DFT results

Within r²SCAN+rVV10//rev-vdW-DF2, the reaction SiHCl3* → SiCl3* + H* on Ni(111) (remark: not checked against measurements) is found to have a reaction energy E<sub>rxn</sub>, non-interacting separate adsorbates of -1.58 eV.
An In atom (bonded to 5 O at 2.04 to 2.34 Å) in low-density amorphous structure of InGaZnO<sub>4</sub> at 4.75 grams per cubic centimetre (defect-free, quenched sample 6) was studied in r²SCAN with semicore states (remark: such values missed their lab check, which had only other elements; a learned potential made the glass; the sign means little, as η is near 1), where its ¹¹⁵In C_Q equals 229 MHz.